Calculated properties

SevenNet-l3i5 (machine-learned potential) predicts that Fe3Co2Pd5 [No. 12] has a lowest optical phonon at the zone centre (negative if imaginary) of -38.28 cm⁻¹.
PET-OMAD-S (machine-learned potential) gives antifluorite Mg2Sn [No. 225] (+4.5% shear strain between [001] and [110]) a lowest optical phonon at the zone centre (negative if imaginary) of 175.9 cm⁻¹.